DFT results

Compound & System & Theory & Remark & ¹¹⁵In nuclear quadrupole coupling constant (C_Q) [MHz] \\
\hline
low-density amorphous structure of InGaZnO$_{4}$ at 5.24 grams per cubic centimetre & In atom (bonded to 6 O at 2.11 to 2.40 Å), defect-free, melt-quenched sample 1 & HSE06 on r2SCAN geometries & such values missed their lab check, which had only other elements; a learned potential made the glass; the sign means little, as η is near 1 & -110 \\